crystal  symmetry  system  theory  energy per atom referenced to the R3 atomic arrangement [meV/atom]
rhombohedral ordered Ga<sub>0.5</sub>Al<sub>1.5</sub>O<sub>3</sub>  #148  R-3 chemical order, 50% hetero-pairs  DFT (PBE)  3.397